DFT results

Crystal	Symmetry	Case	Functional	Remark	Work function [eV]
CoLaSb$_2$	P4/nmm, No. 129	(101) slab, 4.0 Å thin film	HSE03	doubtful	4.25